According to PBEsol on HSE06 geometries, the gallium–vacancy pair (Ga_Si–Va_Si) in diamond cubic Si (charge 0, spin 1/2, about Cs symmetry, nucleus: Si with 4 Si at 2.35 to 2.36 Å, 3.83 Å from the atom with the most spin, mean of 2 alike) (remark: the isotropic part lacks core polarization) has a ²⁹Si isotropic hyperfine coupling constant of -23.4 MHz and a ²⁹Si anisotropic hyperfine parameter b (with A∥ = a + 2b) of -4.12 MHz.